Calculated properties

formula, space group, system, theory, remark, result
the gas-phase dissociation SiF3(OSiMe3) → SiF3 + OSiMe3, -, -, ωB97M-V//ωB97X-D3(BJ), not checked against measurements, BDE(0 K) 6.30 eV
SiH4 adsorbed on hydroxylated α-quartz SiO2(0001) with 9.7 geminal OH groups per nm², -, "adsorbed as the whole molecule, 0.70 per square nanometre", CCSD(T)-corrected RPA+rSE//r²SCAN+rVV10, not checked against measurements, E_ads (negative for stable adsorption) -0.17 eV
Li2Si, #166, r2SCAN lattice parameters and atomic positions, LAK, -, average carrier speed at the Fermi level 8.08 ×10⁵ m/s
RuO2 adsorbed on Ru(0001) with a precoverage of 7.9 CO nm⁻², -, periodic surface cell of 1.02 square nanometres, rev-vdW-DF2, -, "q_Bader(ads) -0.73 e; work function change upon adsorption, ΔΦ 0.15 eV; highest harmonic vibrational frequency of the adsorbate 651 cm-1"
germanium, #227, "interstitial Cu at the 90° Shockley partial, Burgers vector 1/6⟨112⟩, line along ⟨110⟩, glide plane (111), core structure: glide set, with the double-period reconstruction, one defect per 16.1 Å of line", dielectric-dependent r²SCAN hybrid on r²SCAN geometries, the same calculation in r2SCAN missed its lab check in Si; an electronic state is unsure, "defect–dislocation interaction energy at EF = Eg/2 above the VBM, attraction counted as positive, charge -1 at the core and +1 in bulk 0.47 eV"
a-In–Ga–Zn–O with cation ratio In:Ga:Zn = 5:1:6, -, "O atom (bonded to 2 In and 1 Ga at 1.83 to 2.19 Å), undefected host, quenched structure no. 2", HSE06 on r²SCAN geometries, such values missed their lab check; a learned potential made the glass, C_Q (e²qQ/h) of ¹⁷O 4.87 MHz
indium gallium zinc oxide, #10, "rhodium substituting for gallium, Ga and Zn ordered in rows, charge +1, spin 1/2, about Cs symmetry, nucleus: O with 1 Ga at 1.89 Å, 1 Rh at 1.93 Å and 1 Zn at 2.06 Å, 1.93 Å from the atom with the most spin, mean of 2 alike", hybrid DFT (HSE06), -, oxygen-17 hyperfine interaction tensor eigenvalue closest to zero -25.7 MHz; ¹⁷O principal hyperfine coupling constant (middle by magnitude) -30.0 MHz; largest-magnitude principal value of the ¹⁷O hyperfine tensor -79.3 MHz; core spin-polarisation contribution to A_iso(¹⁷O) 11.8 MHz
H2* → 2 H* on H-precovered Rh(211) (15.0 H/nm²), -, periodic surface cell of 1.07 square nanometres, rev-vdW-DF2, getting through the layer probably has a higher barrier, "H···H distance in the TS, breaking bond 1.13 angstrom; abs(ν_imag) at the TS, rigid slab 510 cm-1; Q_ads^TS (Bader, net) -0.01 e; ΔZPE‡ (forward) 0.00 eV"
aqueous reaction HF + H10OSi5 (SMILES O[SiH]1[SiH2][SiH2][SiH2][SiH2]1) → SiHF(OH)(SiH2SiH2SiH2SiH3), -, "in pure water, 1 M undissociated molecules, continuum solvation only", PBE0-D3(BJ)/SMD//B3LYP-D4, checked against only a few measurements; the continuum hydrates HF too weakly, G(products) − G(reactants) at 25 °C -101.9 kJ mol⁻¹
monoclinic (P21/c) Hf0.5Zr0.5O2 with Si on 18.8% of the cation sites, -, "stress-free, one quasi-random Hf13Zr13Si6O64 cell", hybrid DFT (HSE06), not checked against measurements, ⟨ε∞⟩ 4.17
clean (110) surface of molybdenum, -, "reaction Mo(PhEt)2 → C16H19Mo* + H* (by C-H scission; Mo(PhEt)2 = bis(ethylbenzene)molybdenum) at a full inhibitor layer of acetic acid (bound by AcOH → C2H3O* + O* + ½ H2; 3.9 per nm²), less one molecule per cell,, 1.54 nm² surface unit cell, gas-phase pressure of 10 Pa", transition-state theory on rev-vdW-DF2//r²SCAN+rVV10, "not checked against measurements; an unconfirmed saddle; the adsorbed precursor is ionized, so this holds only at about one per cell; the inhibitors move aside, over an unknown barrier; with estimated vibrations", "Arrhenius activation energy Ea with the adsorbed state as initial state, T = 250 °C 0.15 eV; log10 of the rate constant from the adsorbed state in s⁻¹ at 250 °C 11.0"
Si(100)-(2×1) with one OH and one H coadsorbed on each dimer in a non-alternating arrangement along the row, -, "N atom (in C2H6N; bonded to 2 C, and to Si of the surface) of reacted Sn(NMe2)4 (split into C6H19N3Sn (with H from the slab, on Si) and C2H6N (on Si)), at a coverage of 0.85/nm²", HSE06 ΔSCF on r²SCAN+rVV10 geometries, not checked against measurements; other products may be lower, ΔEB(N 1s) vs. gas-phase Sn[N(CH3)2]4 (N bonded to 2 C and Sn) -0.43 eV
aqueous reaction H8N4Si2 (SMILES N[Si]1(N)N[SiH2]N1) + H3PO4 → Si(NH2)2(NHSiH2NH2)(OP(O)(OH)2), -, "in pure water, 1 M undissociated molecules, continuum solvation only", ωB97M-V/C-PCM//B3LYP-D4, checked against only a few measurements, G(products) − G(reactants) at 25 °C -116.9 kJ mol⁻¹
hydroxylated wurtzite ZnO(0001) surface with a bridging OH density of 5.6 nm⁻², -, "reaction O-ZnEt* + O3 → O-Zn(CH2CH2-OOOH)* (oxidant's insertion; following O-H* + ZnEt2 → O-ZnEt* + C2H6; the grafted Zn is bonded to one O and one OH of the surface), 1.08 nm² simulation cell", r²SCAN+rVV10, not checked against measurements; an electron probably moves on adsorption; its electronic state is in doubt; the polar slab has an unscreened field; the surface has already gained unpaired spins, E_ads of the unreacted molecule (negative = bound) -1.61 eV
a-Al2O3 with a surface OH coverage of 7.2 per nm², -, "reaction O-H* + WF6 → O-WF5* + HF, 1.11 nm² periodic slab model", ωB97M-V//r²SCAN+rVV10, r2SCAN+rVV10 missed its lab check on barriers; a higher saddle may lie on the way; includes a surface proton's move; one patch of a glass that a learned potential made; other bonds change too; the slab has a lower form, ΔE‡ (from the adsorbed state) 1.36 eV
rutile-type TiO2–ZrO2 superlattice with (101) interfaces, -, "1 then 1 cation planes per repeat, zero-stress cell, Pc (No. 7), axes as in ideal rutile", DFT (LDA), "not checked against measurements; the cell is polar, so this may be a frozen ferroelectric's response; undoped rutile TiO2 comes out much too soft", ionic polarization P_ion (nominal charges) 13.5 μC/cm2
gas-phase reaction [Sc(vinyl)3]2 → 2 Sc(vinyl)3, -, -, r²SCAN-D4//PBE0-D3(BJ), not checked against measurements, enthalpy of dissociation at 298 K 172.4 kJ mol⁻¹
amorphous HfO2 with 6.7 OH per nm², -, "dichlorobis(cyclopentadienyl)hafnium adsorbed on a full inhibitor layer of aniline (bound by aniline + OH* → C6H6N* + H2O; 4.2 per nm²), 1.19 nm² cell", transition-state theory on rev-vdW-DF2//r²SCAN+rVV10, not checked against measurements; one patch of a glass that a learned potential made; with estimated vibrations, "molecular desorption activation energy from the local Arrhenius slope at 250 °C 0.52 eV; 150 °C rate constant for desorption as the intact molecule, as log10(k/s⁻¹) 11.5; 250 °C rate constant for desorption as the intact molecule, as log10(k/s⁻¹) 12.7"
bare nickel (100) facet, -, "etch step HCl(g) → Cl (on 4 Ni) + H (on 2 Ni) (HCl breaking its H-Cl bond), in-plane supercell area: 0.96 nm2", RPBE//r²SCAN+rVV10, not checked against measurements, ΔE from the separated reactants to the product -1.38 eV
single Au adatom on Au(111) with 1.5% in-plane biaxial tension, -, -, r²SCAN+rVV10, -, "nearest Au neighbor distance at the minimum-energy binding site 2.67 angstrom; adatom z coordinate at its ground-state site, with the clean surface's topmost atom at z = 0 1.91 angstrom; Bader charge in the ground-state adsorption site -0.10 e; size of the adatom's Hirshfeld spin moment at its lowest-energy binding site 0.00 μB; E(hcp) − E(fcc) 0.061 eV"
gas-phase reaction YCp3(CO) → YCp3 + CO, -, -, a collision-limit estimate on PBE0-D3(BJ), not checked against measurements; at the collision or kT/h limit, common logarithm of an upper bound on the high-pressure-limit rate constant in s⁻¹ at 400 °C 13.1
the reaction cyclo[CH(O)CHCHCHCH]* → CHCHCHCHCHO* on Co(0001), -, -, optB88-vdW//rev-vdW-DF2, the same calculation in rev-vdW-DF2 missed its lab check, activation energy (Ea) relative to the adsorbed reactant state 0.46 eV
α-quartz germanium(IV) oxide, -, "fluorine substituting for oxygen, charge 0, spin 1/2, about C1 symmetry, nucleus: O with 2 Ge at 1.74 to 1.77 Å, 1.77 Å from the atom with the most spin", r²SCAN on HSE06 geometries, this charge is never the stable one, ¹⁷O quadrupolar coupling constant CQ -6.49 MHz; spin-up minus spin-down electron count in the atom's Voronoi cell 0.123 electrons
SiO adsorbed on W(110), -, -, rev-vdW-DF2, -, minimum adsorbate–surface O–W distance 2.13 angstrom; minimum adsorbate–surface Si–W distance 2.50 angstrom; intra-adsorbate O–Si bond length 1.77 angstrom